Calculated properties

Compound, Space group, Case, Functional, Remark, Calculated band gap Eg [eV]
TiVC2 (11-20) surface, #194, thickness t = 7.4 Å, HSE06 hybrid DFT, -, 0.00
Mg3SeTe2, #9, -, WC, -, 2.32
FeNi4Al (100) surface, #12, thickness t = 11.4 Å, HSE06 hybrid DFT, -, 0.00
LaYGeSe, R3m, -, r2SCAN+SOC, -, 0.00
Ag2NiGaF8, Cmmm, -, HSE06 hybrid DFT, doubtful, 0.38
Mg5Ag4Cu (110) surface, #123, thickness t = 9.1 Å, HSE06 hybrid DFT, -, 0.00
LiBa2AlS4 (100) surface, #11, thickness t = 13.7 Å, HSE06 hybrid DFT, -, 2.88
YScN2, #166, -, HSE12, -, 1.27
InGa3, -, "thin film exposing the (100) face, ~8 Å thick ({110} of the parent tetragonal lattice), outermost Ga replaced by Sn", DFT (PBEsol), -, 0.00
CrB-type NdPt, -, -, r2SCAN meta-GGA, -, 0.00
Hf2AsP (11-20) surface, #160, thickness t = 10.9 Å, mBEEF, -, 0.00
Ti6Sn2O (111) surface, #225, thickness t = 4.8 Å, HSE06 hybrid DFT, -, 0.00